Relaxed structures from a DFT study of the reaction Si2H6* + Br* → SiH3SiH2* + HBr* on Si-terminated Mo3Si(110) precovered with 7.4 Br per nm²

They can include metastable forms and reference structures, such as a clean host or a free molecule. Learned potentials proposed many of the starting structures, and made any amorphous part.

A slab (Br10Mo48Si24), relaxed in rev-vdW-DF2 with the first 32 atoms held:
82
Lattice="11.9807 0 0 -3.9936 11.2955 0 0 0 27.5" pbc="T T F"
Si 5.99 0 6
Si 9.984 1.412 6
Si 1.997 2.824 6
Si 5.99 4.236 6
Si -1.997 5.648 6
Si 1.997 7.06 6
Si 5.99 8.472 6
Si -1.997 9.884 6
Mo 0.499 0.706 6.865
Mo 3.494 0.706 6.865
Mo -0.499 3.53 6.865
Mo 8.486 3.53 6.865
Mo 4.493 6.354 6.865
Mo 7.488 6.354 6.865
Mo 0.499 9.178 6.865
Mo 3.494 9.178 6.865
Mo 7.987 0.706 7.729
Mo 5.99 2.118 7.729
Mo 3.994 3.53 7.729
Mo 1.997 4.942 7.729
Mo 0 6.354 7.729
Mo -1.997 7.766 7.729
Mo 7.987 9.178 7.729
Mo 5.99 10.589 7.729
Mo 1.498 2.118 8.594
Mo 10.483 2.118 8.594
Mo 6.489 4.942 8.594
Mo 9.485 4.942 8.594
Mo 2.496 7.766 8.594
Mo 5.491 7.766 8.594
Mo -1.498 10.589 8.594
Mo 1.498 10.589 8.594
Si 11.966 0.003 9.411
Si 4.01 1.406 9.411
Si 7.978 2.803 9.447
Si -0.007 4.231 9.439
Si 3.995 5.645 9.426
Si 7.986 7.064 9.416
Si 0.003 8.466 9.449
Si 4.006 9.909 9.444
Mo 5.446 3.429 10.335
Mo 2.549 3.62 10.304
Mo 1.453 6.279 10.317
Mo -1.466 6.424 10.329
Mo -2.525 9.084 10.307
Mo 6.536 9.279 10.331
Mo 9.424 0.638 10.401
Mo 6.551 0.777 10.403
Mo 1.998 0.701 11.06
Mo -0.005 2.114 11.12
Mo 9.975 3.519 11.142
Mo 7.99 4.931 11.133
Mo 5.993 6.354 11.054
Mo 4.004 7.779 11.137
Mo 2.015 9.194 11.13
Mo 0.006 10.589 11.125
Mo 4.34 1.93 12.034
Mo 8.416 7.584 12.038
Mo 7.642 10.771 12.028
Mo 0.431 4.849 12.059
Mo 3.548 5.12 12.079
Mo -0.419 7.87 12.102
Mo 7.604 2.325 12.225
Mo 4.388 10.384 12.219
Si 1.962 2.88 12.661
Si 5.986 4.28 12.654
Si 2.005 7.039 12.694
Si 6.016 8.434 12.664
Si -1.959 9.802 12.683
Si 10.064 1.461 12.843
Si 9.972 5.661 12.786
Si 1.927 11.243 12.838
Br 3.136 2.056 14.525
Br 4.747 5.066 14.527
Br 7.251 7.596 14.511
Br -3.156 10.628 14.526
Br 0.736 7.522 14.629
Br 7.371 2.5 14.729
Br 4.629 10.168 14.733
Br 10.683 1.83 15.019
Br 9.983 5.286 15.037
Br 1.353 10.913 15.04
